Simulation summary

Crystal  Symmetry  Case  Theory  Result
Fe2RhCo  P4/mmm  +1.12% shear strain between [100] and [001]  DFT (PBEsol)  electronic density of states near the Fermi level (within about 0.2 eV) 0.811 states/eV per atom; average Fermi velocity 2.931 10⁵ m/s; spin polarization P close to the Fermi level -63.70 %; maximum site-projected spin moment 2.904 μB; elastic strain energy 0.667 meV/atom; shear stress component 1.504 GPa
La2Mn9Ru5  I-42m  -  DFT (PBE)  maximum site-projected spin moment 3.580 μB